Computed values

According to TASK, V_O with NH added, near the amorphous Al<sub>2</sub>O<sub>3</sub>/amorphous InGaZnO<sub>4</sub> interface (0.7 Å into the amorphous InGaZnO4 from interface 2) (remark: one site in one model; a metastable level in HSE06; the glass itself may hold the carrier; the passivant doesn't stay bonded at the defect; includes a wider rearrangement of the stack; the same calculation in HSE06 missed its lab check) has an E(+2/+1) − E<sub>V</sub>, with E<sub>V</sub> of amorphous InGaZnO<sub>4</sub> of 0.66 eV.
According to HISS, V_O near the a-SiO<sub>2</sub>/a-InGaZnO<sub>4</sub> interface, model 2 (3.4 Å into the amorphous InGaZnO4 from interface 2, at a site bonded to 1 Ga + 1 In + 1 Zn) (remark: one site in one model; a metastable level in HSE06; the glass itself may hold the carrier; includes a wider rearrangement of the stack; a lower structure may be missing; the same calculation in HSE06 missed its lab check) has an E(+2/+1) − E<sub>V</sub>, with E<sub>V</sub> of amorphous InGaZnO<sub>4</sub> of 3.03 eV.
According to HISS, H_i near the a-HfO<sub>2</sub>/a-InGaZnO<sub>4</sub> interface (3.7 Å into the amorphous HfO2 from interface 2, bonded to 1 O at charge +1, bonded to 2 Hf at charge -1) (remark: one site in one model; one charge is only metastable; its depth differs with its charge; the same calculation in HSE06 missed its lab check) has an E(+1/-1) − E<sub>V</sub>, with E<sub>V</sub> of amorphous InGaZnO<sub>4</sub> of 4.43 eV.